compound & space group & theory & remark & Ca$_6$GeO$_8$–Sr$_6$GeO$_8$ mixing energy (Fm$\bar{3}$m endmembers as reference) [meV per atom] \\
\hline
Sr$_3$Ca$_3$GeO$_8$ & C2/m & HSE06 & doubtful: it includes the strain energy of another functional's geometry & 30.79 \\
Sr$_5$CaGeO$_8$ & Immm & r²SCAN+D3(BJ)-ATM & doubtful: it includes the strain energy of another functional's geometry & 14.23 \\